First-principles data

Task: estimate the PBEsol result for Co3Pt5 [Cmmm] (spins alternating (100) planes).
Answer: magnetic moment per atom 0.00 Bohr magnetons per atom

Q: What does PBEsol give for CaSrCrSnO6 [F-43m]?
A: The magnetic moment per atom is 0.20 Bohr magnetons per atom.

Task: estimate the r2SCAN result for Gd2CoAl4Ge2 [I4/mmm].
Answer: magnetic moment per atom 1.60 Bohr magnetons per atom

Task: estimate the LDA result for C14H24N2NiO15P4 [No. 15] (under an applied pressure of 0.5 GPa).
Answer: magnetic moment per atom 0.03 Bohr magnetons per atom

Task: estimate the TM result for CrAu3 [Pm-3m] (-2% biaxial strain in the (001) plane).
Answer: magnetic moment per atom 1.12 Bohr magnetons per atom

Task: estimate the r2SCAN result for W2RuCo3 [No. 166] (remark: doubtful: two programs disagree under PBEsol).
Answer: magnetic moment per atom 0.87 Bohr magnetons per atom

Task: estimate the HSE06 result for MnGa4 [Im-3m] (+2% biaxial strain in the (110) plane) (remark: not the ground state).
Answer: magnetic moment per atom 0.19 Bohr magnetons per atom

Task: estimate the BEEF-vdW result for Cu3FeSe2S2 [No. 35].
Answer: magnetic moment per atom 0.38 Bohr magnetons per atom

Q: What does GAM give for Co2Cu4Al [No. 12] ((001) plane strained biaxially by -3%, remaining dimensions unchanged)?
A: The magnetic moment per atom is 0.36 Bohr magnetons per atom.

Q: What does LDA give for isoferroplatinum (FePt3) (-0.8% (001) biaxial strain) (remark: not the ground state)?
A: The magnetic moment per atom is 1.01 Bohr magnetons per atom.
As measured, unstrained FePt3 (disordered fcc, Fm-3m) has a saturation moment per atom of 1 μB (disordered by cold working, low temperature).

Q: What does BEEF-vdW give for MgFeIr [No. 74] (↑↑ spin arrangement)?
A: The magnetic moment per atom is 0.72 Bohr magnetons per atom.

Q: What does r2SCAN give for Fe5CoGa2 [No. 55]?
A: The magnetic moment per atom is 1.79 Bohr magnetons per atom.

Task: estimate the WC result for Hf2Co3Ni4 [No. 12].
Answer: magnetic moment per atom 0.35 Bohr magnetons per atom

Task: estimate the r2SCAN result for Gd4PtHg2Ga [No. 47] (uniaxial [010] strain of -1.5%).
Answer: magnetic moment per atom 3.68 Bohr magnetons per atom

Task: estimate the PBEsol result for Mg2MnTeO6 [No. 1] (120° spiral magnetic order).
Answer: magnetic moment per atom 0.00 Bohr magnetons per atom

Task: estimate the r2SCAN result for lithium ruthenate [No. 15] (C2 ordered phase, 56% dissimilar pairs).
Answer: magnetic moment per atom 0.33 Bohr magnetons per atom